Simulation summary

low-density a-InGaZnO4 (ρ = 4.75 g/cm³), metal with a share of the trapped electrons at an O vacancy holding one H (charge -1; with two electrons trapped on metals) by r2SCAN ΔSCF (remark: not checked against measurements; a learned potential made the glass; most sites may ionize in a larger cell; some sites aren't minima in HSE06; some sites include a lasting rearrangement of the glass; most sites are probably less stable than at charge +1) → scatter (1σ) of the core-level In 3d binding-energy shift (over 30 sites where that is In) 0.41 eV